compound, case, method, remark, result
a-SiO2 surface at a coverage of 4.1 Si-CH3 nm⁻², "etch step (*O)3Si(CH3) + HF(g) → (*O)3SiF + CH4(g) (HF replacing CH3), Si site with initial Si-O bond lengths of 1.61, 1.64 and 1.66 Å and Si-C of 1.84 Å, cleavage of the 1.84 Å bond, 1.45 nm² surface cell", r2SCAN+rVV10, not checked against measurements; may include the release of crowding strain; one patch of a glass that a learned potential made; one site of one small amorphous model, "net energy change from isolated reactants to isolated products -1.71 eV; reaction energy ΔE_r (free reactants to adsorbed products, desorption excluded) -1.82 eV; energy required to desorb the volatile reaction product 0.12 eV"
the reaction Ti(CH3NCH2)(N(CH3)2)Cl2* → Ti(N(CH3)2)Cl2* + CH3NCH2* on Si-terminated C54-TiSi2(111), -, rev-vdW-DF2, this method puts whole depositions too far uphill, ΔE_rxn (species adsorbed separately) -0.37 eV
reaction Ti(C2H5)Br3* + H* → TiBr3* + C2H6* on Al-terminated Al3Ti(110), -, r2SCAN+rVV10//rev-vdW-DF2, this method puts whole depositions too far uphill; may include the slab's own magnetism; the program warned about an electronic state, ΔE_rxn (species adsorbed separately) -0.39 eV
SiH(CH3)3* fragmentation step giving SiH(CH3)2* + CH3* on an Ru(0001) slab, -, rev-vdW-DF2, not checked against measurements, ΔE_rxn (species adsorbed separately) -1.88 eV
fragmentation of adsorbed CH3NH2 into CH3 and NH2 adspecies on Al-terminated Al3Ta(110), -, RPBE//rev-vdW-DF2, not checked against measurements, ΔE_rxn (species adsorbed separately) -0.82 eV
(111) surface of platinum carrying 3.7 F per nm² on the terrace, "etch step *PtF + *F → PtF2(g) (the Pt is an adatom, and takes F from the terrace), 1.07 nm² surface cell", r2SCAN+rVV10, not checked against measurements; its electronic state is in doubt; the open-shell product is less sure, ΔE_r for forming the separated products 2.68 eV; E_des (from the most stable adsorbed form found) 3.09 eV
elementary step CN* -> C* + N* on the Mo(110) surface, -, r2SCAN+rVV10//rev-vdW-DF2, not checked against measurements, ΔE_rxn (species adsorbed separately) -0.58 eV
the reaction AlCpCl2* → AlCl2* + (Cp)* on Al/Rh-terminated RhAl(110), -, r2SCAN+rVV10//rev-vdW-DF2, this method puts whole depositions too far uphill, ΔE_rxn (species adsorbed separately) 0.24 eV